Au3InSb2 [#139], (1 1 0) facet, slab thickness = 8.4 Å
functional: SOGGA
remark: doubtful: it includes the strain energy of another functional's geometry
surface energy: 0.52 J/m²

MoCuAl4 [#123], (1 0 1) facet, slab thickness = 16.9 Å
functional: DFT-LDA
remark: doubtful: it includes the strain energy of another functional's geometry
surface energy: 1.45 J/m²

Y5NiAu4 [P4/mmm], (101) surface, 6.9 Å film
functional: AM05
remark: doubtful: it includes the strain energy of another functional's geometry
surface energy: 1.43 J/m²

Zr2TiNi [P4mm], (110) surface, 4.4 Å film
functional: MACE-MPA-0 (machine-learned potential)
surface energy: 1.40 J/m²

NiAu2In [#139], (1 0 0) facet, slab thickness = 6.1 Å
functional: SevenNet-l3i5 (machine-learned potential)
surface energy: 0.91 J/m²

Ti4MoCo3 [#123], (1 1 0) facet, slab thickness = 6.4 Å
functional: vdW-DF-C09
remark: doubtful: it includes the strain energy of another functional's geometry
surface energy: 2.61 J/m²

RhPt3 [R-3m], (10-10) surface, 7.9 Å film
functional: SevenNet-l3i5 (machine-learned potential)
surface energy: 1.34 J/m²

Pb5SSe2Te2 [#12], (0 1 0) facet, slab thickness = 4.4 Å
functional: HSE06 hybrid DFT
remark: doubtful: it includes the strain energy of another functional's geometry
surface energy: 0.17 J/m²

Mg3Zr4 [#176], (0001) facet, slab thickness = 5.0 Å
functional: rev-vdW-DF2
remark: doubtful: it includes the strain energy of another functional's geometry
surface energy: 1.26 J/m²

Pt5Cu [#12], (1 0 0) facet, slab thickness = 11.6 Å
functional: HSE06 hybrid DFT
remark: doubtful: it includes the strain energy of another functional's geometry
surface energy: 1.92 J/m²

NaNpCO5 [#31], (1 0 0) facet, slab thickness = 12.2 Å
functional: DFT (PBEsol)
surface energy: 0.93 J/m²

Cd2SSe [I41/amd], (110) surface, 3.9 Å film
functional: r2SCAN meta-GGA
surface energy: 0.46 J/m²

La6ZnIn5 [#65], (1 0 0) facet, slab thickness = 8.2 Å
functional: PET-OMat-S (machine-learned potential)
surface energy: 0.69 J/m²

Mg3HfAu4 [#123], (1 1 0) facet, slab thickness = 9.1 Å
functional: DFT (PBEsol)
surface energy: 1.16 J/m²

Ru2Ir [P-3m1], (10-10) surface, 4.7 Å film
functional: DFT-LDA
surface energy: 3.54 J/m²

Zr2VFe3 [#194], (10-10) facet, slab thickness = 8.7 Å
functional: MACE-MPA-0 (machine-learned potential)
surface energy: 2.36 J/m²

HfTiMoNi [P4mm], (110) surface, 11.2 Å film
functional: DFT (PBEsol)
surface energy: 2.30 J/m²

chlorargyrite (AgCl), (0 0 1) facet, slab thickness = 16.3 Å
functional: DFT (PBEsol)
surface energy: 0.20 J/m²

Mn2Pt5Zn [#55], (1 0 0) facet, slab thickness = 5.4 Å
functional: r2SCAN meta-GGA
surface energy: 2.06 J/m²

VIr2Zn [#123], (1 1 0) facet, slab thickness = 3.9 Å
functional: HSE06 hybrid DFT
remark: doubtful: it includes the strain energy of another functional's geometry
surface energy: 2.57 J/m²

YCoSi [#129], (1 0 0) facet, slab thickness = 5.9 Å
functional: DFT-LDA
remark: doubtful: it includes the strain energy of another functional's geometry
surface energy: 1.94 J/m²

perovskite BaHfS3, (0 0 1) facet, slab thickness = 3.5 Å
functional: r2SCAN meta-GGA
remark: doubtful: it includes the strain energy of another functional's geometry
surface energy: 0.95 J/m²

CaScSe2 [#129], (1 0 0) facet, slab thickness = 7.9 Å
functional: vdW-DF3-opt2
remark: doubtful: it includes the strain energy of another functional's geometry
surface energy: 0.95 J/m²

BaSrIrGa [#160], (11-20) facet, slab thickness = 8.7 Å
functional: PET-OMAD-S (machine-learned potential)
surface energy: 0.52 J/m²

Mg2HgZnTe4 [#156], (11-20) facet, slab thickness = 9.0 Å
functional: PET-MAD-S 1.6 (machine-learned potential)
surface energy: 0.27 J/m²

hexagonal K3Bi [#194], (0001) facet, slab thickness = 21.7 Å
functional: HSE06 hybrid DFT
surface energy: 0.18 J/m²

Ti4Rh5Al [#123], (1 0 1) facet, slab thickness = 5.7 Å
functional: MACE-MPA-0 (machine-learned potential)
surface energy: 2.10 J/m²

MnPt7Si2 [I4/mmm], (100) surface, 3.9 Å film
functional: HSE12s
remark: not the ground state; doubtful: it includes the strain energy of another functional's geometry
surface energy: 1.86 J/m²

Cu2SiS2Se [#44], (0 1 0) facet, slab thickness = 16.5 Å
functional: vdW-DF-cx
remark: doubtful: it includes the strain energy of another functional's geometry
surface energy: 0.56 J/m²

BaNiSn2 [R-3m], (11-20) surface, 6.5 Å film
functional: PET-OMat-S (machine-learned potential)
surface energy: 0.58 J/m²

V4AgTe8 [F-43m], (001) surface, 5.4 Å film
functional: HSE06 hybrid DFT
remark: doubtful: it includes the strain energy of another functional's geometry
surface energy: 0.29 J/m²

Sc6SiSe3S2 [C2/m], (010) surface, 11.2 Å film
functional: HSE06 hybrid DFT
remark: doubtful: it includes the strain energy of another functional's geometry
surface energy: 0.98 J/m²